DFT results

HSE06 run on Co on Mo's site beside a vacancy of Te in free-standing monolayer 2H-MoTe2 (remark: such sites, shapes and spins missed their lab check) finished: distance from the Co atom to its nearest neighbour, Te (charge +2) = 2.54 Å, Bader charge of the Co atom (charge +2) = 0.32 e, distance from the Co atom to its nearest neighbour, Te (charge +1) = 2.51 Å, Bader charge of the Co atom (charge +1) = 0.25 e, distance from the Co atom to its nearest neighbour, Te (charge 0) = 2.51 Å, Bader charge of the Co atom (charge 0) = 0.12 e